{"formula": "amorphous indium gallium oxide with an atomic In:Ga ratio of 1:5", "case": "Ga atom (bonded to 4 O; 3.56 Å from the defect) at interstitial H (charge -1; as H on metal; nearest metals Ga at 1.9 Å, In at 1.9 Å, Ga at 3.0 Å, Ga at 3.2 Å and Ga at 3.5 Å)", "xc": "r²SCAN", "remark": "such values missed their lab check; a learned potential made the glass; usually not the lowest form at this charge", "quadrupole coupling C_Q of ⁷¹Ga [MHz]": 20.6, "field-gradient asymmetry η": 0.19}